First-principles data

CsK2Bi2Ta3O12 (space group R-3m)
functional: DFT (r2SCAN)
volume: 19.1 Å³ per atom